First-principles data

Q: What does r²SCAN+rVV10 and r²SCAN give for SiTe2 in I-42d (remark: signs depend on the cell's orientation)?
A: The piezoelectric constant e14 is -0.02 C m⁻² and the piezoelectric constant e36 is 0.09 C m⁻².